DFT (PBEsol) gives neutral antisite Sn on the Cr sublattice in Cr<sub>4</sub>SnSe<sub>8</sub> (space group F-43m, no. 216) (26 atoms per supercell, pure elements as reference) a defect formation energy of 0.3 eV.
HSE06 hybrid DFT gives a neutral As interstitial in InGaAsSb (space group Pmm2, no. 25) (24 atoms per supercell, pure elements as reference) (remark: doubtful: it includes the strain energy of another functional's geometry) a defect formation energy of 2.7 eV.
MS1 predicts that a neutral W interstitial in CuInW<sub>2</sub>O<sub>8</sub> (space group P2, no. 3) (24 atoms per supercell, pure elements as reference) (remark: doubtful: it includes the strain energy of another functional's geometry) has a defect formation energy of 4.2 eV.
r2SCAN meta-GGA predicts that a neutral vacant Ir site in Hf<sub>5</sub>IrGa<sub>2</sub> (space group Fmmm, no. 69) (32 atoms per supercell, pure elements as reference) has a defect formation energy of 4.2 eV.
MACE-MPA-0 (machine-learned potential) gives a neutral C interstitial in Hf12ZrAl3 (space group P4/mmm) (32-atom cell, from the pure elements) a defect formation energy of -1.0 eV.
HSE06 hybrid DFT gives a neutral vacant Mo site (site 2 of 3) in WMo<sub>3</sub>N<sub>2</sub> (space group P-4m2, no. 115) (24 atoms per supercell, pure elements as reference) (remark: doubtful: it includes the strain energy of another functional's geometry) a defect formation energy of 1.5 eV.
r2SCAN meta-GGA gives neutral antisite In on the As sublattice (site 2 of 2) in InGaPAs (space group P2, no. 3) (24 atoms per supercell, pure elements as reference) (remark: doubtful) a defect formation energy of 2.3 eV.
r2SCAN meta-GGA gives a neutral vacant Ga site in Fe<sub>3</sub>GaSn<sub>2</sub> (space group P6/mmm, no. 191) (36 atoms per supercell, pure elements as reference) a defect formation energy of 2.5 eV.
DFT-LDA predicts that a neutral Mg interstitial in Mg14GaSn (space group Amm2) (32-atom cell, from the pure elements) (remark: doubtful: it includes the strain energy of another functional's geometry) has a defect formation energy of 1.1 eV.
HSE06 hybrid DFT predicts that neutral antisite Ta on the Cu sublattice (next to 3 Cu, 8 Ni and 1 Ta) in TaNi<sub>6</sub>Cu<sub>5</sub> (space group P2/m, no. 10) (24 atoms per supercell, pure elements as reference) (remark: doubtful: it includes the strain energy of another functional's geometry) has a defect formation energy of -0.7 eV.
HSE06 hybrid DFT predicts that a neutral vacant Sc site (site 2 of 2) in MgSc<sub>2</sub>SnN<sub>4</sub> (space group Pmm2, no. 25) (32 atoms per supercell, pure elements as reference) (remark: doubtful: it includes the strain energy of another functional's geometry) has a defect formation energy of 10.7 eV.
DFT (PBEsol) predicts that a neutral Al interstitial in La<sub>14</sub>InAl (space group P4/mmm, no. 123) (32 atoms per supercell, pure elements as reference) has a defect formation energy of 0.0 eV.
r2SCAN meta-GGA gives a neutral Si vacancy in TiFeSi (space group Pnma) (24-atom cell, from the pure elements) a defect formation energy of 4.7 eV.
DFT (PBEsol) gives the neutral O interstitial in Sc<sub>2</sub>C<sub>3</sub>N<sub>6</sub> (space group C2/m, no. 12) (33 atoms per supercell, pure elements as reference) a defect formation energy of 0.4 eV.
r2SCAN meta-GGA gives a neutral vacant C site (site 2 of 2) in Ti<sub>4</sub>C<sub>3</sub>O (space group Cmmm, no. 65) (32 atoms per supercell, pure elements as reference) a defect formation energy of 1.2 eV.
PET-OMat-S (machine-learned potential) gives a neutral vacant Zn site in LaPt<sub>2</sub>Zn<sub>4</sub> (space group P4<sub>2</sub>/mnm, no. 136) (28 atoms per supercell, pure elements as reference) a defect formation energy of 1.1 eV.
HSE06 hybrid DFT predicts that a neutral O vacancy (next to 1 Ni and 2 U) in UNiO4 (space group Imma) (24-atom cell, from the pure elements) (remark: doubtful: it includes the strain energy of another functional's geometry) has a defect formation energy of 4.6 eV.
r2SCAN meta-GGA predicts that neutral antisite Au on the Cu sublattice in AuCu<sub>4</sub> (space group C2/m, no. 12) (supercell size: 30 atoms, chemical potential limit: Au-rich) has a defect formation energy of 0.1 eV.
PET-MAD-S 1.6 (machine-learned potential) predicts that neutral antisite Al on the Y sublattice in YScPt<sub>4</sub>Al<sub>2</sub> (space group P-6m2, no. 187) (32 atoms per supercell, pure elements as reference) has a defect formation energy of 1.9 eV.
HSE06 hybrid DFT predicts that a neutral O vacancy (3-fold site) in Ca2MnSbO6 (space group C2/m) (40-atom cell, from the pure elements) (remark: not the ground state) has a defect formation energy of 3.4 eV.
r2SCAN-L gives the neutral N interstitial in Rh<sub>3</sub>Pt (space group Pm-3m, no. 221) (supercell size: 32 atoms, chemical potential limit: Pt-rich) (remark: doubtful: it includes the strain energy of another functional's geometry) a defect formation energy of 1.7 eV.
HSE06 hybrid DFT gives neutral antisite Y on the Sc sublattice (site 2 of 3) in YSc<sub>3</sub>In<sub>3</sub>N<sub>7</sub> (space group Cm, no. 8) (42 atoms per supercell, pure elements as reference) (remark: doubtful: it includes the strain energy of another functional's geometry) a defect formation energy of 0.4 eV.
DFT (PBEsol) predicts that neutral antisite Mo on the Hf sublattice (8-fold site) in Hf<sub>4</sub>MoPd<sub>3</sub> (space group P4/mmm, no. 123) (32 atoms per supercell, pure elements as reference) has a defect formation energy of 1.7 eV.
HSE06 hybrid DFT gives a neutral Sn interstitial in La<sub>2</sub>Pd<sub>6</sub>BSn (space group C2/m, no. 12) (30 atoms per supercell, pure elements as reference) (remark: doubtful: it includes the strain energy of another functional's geometry) a defect formation energy of 0.4 eV.
r2SCAN+SOC gives a neutral Sc interstitial in Y<sub>3</sub>ScO (space group Pm-3m, no. 221) (35 atoms per supercell, pure elements as reference) (remark: doubtful: it includes the strain energy of another functional's geometry) a defect formation energy of 3.2 eV.
r2SCAN meta-GGA gives a neutral In-on-Al antisite in CaInAlS4 (space group Cmcm) (28-atom cell, from the pure elements) a defect formation energy of 1.5 eV.
HSE06 hybrid DFT predicts that a neutral Ga vacancy in Mg4Au3Ga (space group P4/mmm) (32-atom cell, from the pure elements) (remark: doubtful: it includes the strain energy of another functional's geometry) has a defect formation energy of -0.1 eV.
r2SCAN+rVV10 gives a neutral Tc vacancy in TcF2Cl2 (space group Cmmm) (30-atom cell, from the pure elements) a defect formation energy of 6.4 eV.
HSE06 hybrid DFT predicts that a neutral vacant As site (4-fold site) in Sr<sub>2</sub>Pd<sub>4</sub>PAs<sub>3</sub> (space group P-4m2, no. 115) (40 atoms per supercell, pure elements as reference) (remark: doubtful: it includes the strain energy of another functional's geometry) has a defect formation energy of 0.7 eV.
BEEF-vdW gives a neutral vacant Hg site (next to 1 S and 3 Se) in Cd<sub>4</sub>Hg<sub>3</sub>S<sub>6</sub>Se (space group R3m, no. 160) (42 atoms per supercell, pure elements as reference) (remark: doubtful: it includes the strain energy of another functional's geometry) a defect formation energy of 1.2 eV.
r2SCAN+SOC predicts that a neutral vacant Zn site (site 2 of 3) in Sr<sub>2</sub>Zn<sub>4</sub>Ga<sub>3</sub>Ge (space group C222, no. 21) (30 atoms per supercell, pure elements as reference) (remark: doubtful: it includes the strain energy of another functional's geometry) has a defect formation energy of 1.3 eV.
r2SCAN+D3(BJ) predicts that a neutral vacant In site in In<sub>2</sub>SnTe (space group I-42d, no. 122) (32 atoms per supercell, pure elements as reference) (remark: doubtful) has a defect formation energy of 1.4 eV.